Calculated properties

* Nb9Ni4Si (I4/mcm): r2SCAN hyperbolic spectral bandwidth Δ(ħω) 0.00 eV, mean imaginary dielectric constant ε₂ due to interband transitions at wavelengths of 800 to 2500 nm 75
* ZnCoAs (P4/nmm): r2SCAN ρ × λ (worst axis) 83.3 ×10⁻¹⁶ Ω m²
* Y2Cu2B2CN (P4mm): r2SCAN carbon 2p occupation number per atom 3.2, carbon 2p band centre (filled states only, Fermi level at zero) -3.34 eV, nitrogen 2p occupation number per atom 4.0, nitrogen 2p band centre (filled states only, Fermi level at zero) -5.09 eV
* HfBa$_2$O$_2$S$_2$ (I4/mmm): r2SCAN elastic constant C$_{11}$ 182 GPa, elastic constant C$_{12}$ 89.8 GPa, elastic constant C$_{13}$ 27.1 GPa, elastic constant C$_{33}$ 114 GPa, elastic constant C$_{44}$ 30.4 GPa, elastic constant C$_{66}$ 99.1 GPa
* SrPd4Ag8 (I4/mmm): r2SCAN interband ε$_2$ at 0.5 eV 58, interband ε$_2$ at 0.75 eV 52, interband ε$_2$ at 1 eV 35, interband ε$_2$ at 1.25 eV 19, interband ε$_2$ at 1.5 eV 12, interband ε$_2$ at 2 eV 11
* Pd$_6$TiSb (P4/mmm): r2SCAN calculated energy band gap 0.00 eV
* Zn$_2$Cu$_3$ (C2/m): r2SCAN elastic constant C$_{44}$ 81.6 GPa, elastic constant C$_{55}$ 40.7 GPa, elastic constant C$_{66}$ 89.7 GPa, elastic constant C$_{15}$ 35.2 GPa, elastic constant C$_{25}$ -8.8 GPa, elastic constant C$_{35}$ -25.4 GPa
* Na3Cl (P4/mmm): r2SCAN+rVV10 chlorine 3p occupation number per atom 5.8, chlorine 3p band centre (filled states only, Fermi level at zero) -5.73 eV
* CaPtZn4 (F-43m): r2SCAN V$_{zz}$(Ca) 0.00 ×10²¹ V/m², V$_{zz}$(Pt) 0.00 ×10²¹ V/m², V$_{zz}$(Zn) -2.21 ×10²¹ V/m², η of the EFG at Zn 0.00, size of the Zn NMR quadrupolar coupling C$_Q$ 6.51 MHz, position of the highest-frequency peak in the zinc NQR spectrum 1.95 MHz
* Fe$_2$Sr$_2$O$_5$ (Fmmm): r2SCAN+U nearest-neighbour bond length d(Fe–O) 1.87 Å, nearest-neighbour bond length d(Sr–O) 2.39 Å
* GaCoSc (C2/m): r2SCAN size of the Co NMR quadrupolar coupling C$_Q$ 51.1 MHz, position of the highest-frequency peak in the cobalt NQR spectrum 10.5 MHz, V$_{zz}$(Ga) 5.12 ×10²¹ V/m², η of the EFG at Ga 0.68, size of the Ga NMR quadrupolar coupling C$_Q$ 21.2 MHz, position of the highest-frequency peak in the gallium NQR spectrum 11.4 MHz
* VTi$_2$Ge$_6$ (C222): r2SCAN elastic constant C$_{44}$ 90.4 GPa, elastic constant C$_{55}$ 94.6 GPa, elastic constant C$_{66}$ 109 GPa
* Cu$_3$Ba$_2$NaO$_6$ (Fmmm): HSE06 calculated minimum direct energy gap 2.04 eV
* TaVRuGa (F-43m), 99Ru Mössbauer spectrum: r2SCAN Ru isomer shift relative to Ru metal -0.24 mm/s, Mössbauer quadrupole coupling of ruthenium 0.00 mm/s
* Ag$_3$Gd$_2$RbTe$_5$ (Cmcm): r2SCAN+rVV10 net magnetic moment μ 0.00 μB per atom
* Ta$_2$TiMg$_2$N$_6$ (C2/m): r2SCAN size of the Ti NMR quadrupolar coupling C$_Q$ 36.7 MHz, position of the highest-frequency peak in the titanium NQR spectrum 7.85 MHz, V$_{zz}$(Ta) 9.74 ×10²¹ V/m², η of the EFG at Ta 0.07, size of the Ta NMR quadrupolar coupling C$_Q$ 747 MHz, position of the highest-frequency peak in the tantalum NQR spectrum 160 MHz
* CaPdAu2 (R-3m): r2SCAN ρ × λ (worst axis) 20.3 ×10⁻¹⁶ Ω m²
* Zn$_3$CuRh (Cmcm): r2SCAN interband ε$_2$ at 0.5 eV 98, interband ε$_2$ at 0.75 eV 75, interband ε$_2$ at 1 eV 40, interband ε$_2$ at 1.25 eV 19, interband ε$_2$ at 1.5 eV 13, interband ε$_2$ at 2 eV 11
* InCa$_2$Cl$_5$ (Cmcm): r2SCAN+rVV10 effective mass of holes in the a direction 0.75 m₀, c-axis hole mass m$_h$,c 22 m₀
* IrFeCr (P$\bar{6}$m2): r2SCAN Cr spin moment magnitude (with SOC) 2.51 Bohr magnetons, Fe spin moment magnitude (with SOC) 2.83 Bohr magnetons
* Ga$_2$La$_3$Ge$_3$ (Cmcm): r2SCAN modulus of rigidity (G) 45.5 GPa, modulus of elasticity 113 GPa, lateral contraction ratio ν 0.24, ρ$_{calc}$ 6.66 g cm⁻³, modulus of hydrostatic compression 71.0 GPa, universal anisotropy index A^U 0.03
* C$_{14}$H$_{15}$ClO$_2$S (P$\bar{1}$): r2SCAN+rVV10 energy spacing of the two uppermost valence bands 0.07 eV
* Zn$_{15}$Cr (P$\bar{6}$m2): r2SCAN Cr 3d partial density of states at the Fermi level per eV per Cr atom 0.54, Zn 3d partial density of states at the Fermi level per eV per Zn atom 0.006
* ordered ScMg$_{2.5}$Zn$_{0.5}$ (Amm2): r2SCAN Drude plasma energy ħΩ_p 3.99 eV, rms band velocity at the Fermi level 4.29 ×10⁵ m/s, ρ·λ 14.6 ×10⁻¹⁶ Ω m², minimum plasma energy ħω_p 3.64 eV, largest principal plasma frequency 4.19 eV, resistivity–mean free path product along the best axis 13.9 ×10⁻¹⁶ Ω m²
* SnIn$_2$Eu (P4/mmm): r2SCAN net magnetic moment μ 0.00 μB per atom
* C10H12IN5O3 (P21): r2SCAN+rVV10 mean C Bader volume 7.4 Å^3, mean H Bader volume 4.9 Å^3, mean O Bader volume 14.9 Å^3, mean N Bader volume 14.8 Å^3, mean I Bader volume 39.7 Å^3
* CrSmS$_3$ (Pnma): r2SCAN total magnetization excluding 4f moments 0.00 μB per formula unit
* RuZrBa$_3$O$_7$ (I4mm): r2SCAN d ln μ/d ln V of the magnetic moment μ 2.17, modulus of hydrostatic compression 123 GPa
* RbFrSeO$_3$ (P$\bar{3}$m1): r2SCAN m$_e$* 2.00 m₀
* Al$_3$Ag$_7$Y$_2$ (P2/m): r2SCAN (remark: metallic, and in good metals electrons carry most of the heat) K/G 2.22, compressional wave velocity 4.62 km/s, sound velocity v$_T$ (shear mode) 2.45 km/s, Debye velocity 2.74 km/s, θ$_{Debye}$ 305 K, κ$_{ph}$,min 0.74 W/(m·K)
* C$_{40}$H$_{32}$N$_2$O$_4$ (P$\bar{1}$): r2SCAN+rVV10 mean C Bader volume 10.5 Å^3, mean H Bader volume 6.0 Å^3, mean O Bader volume 16.0 Å^3, mean N Bader volume 14.2 Å^3
* NH$_4$AgMoS$_4$ (I$\bar{4}$): r2SCAN with spin–orbit coupling band gap E$_g$ including spin-orbit coupling (r2SCAN) 1.43 eV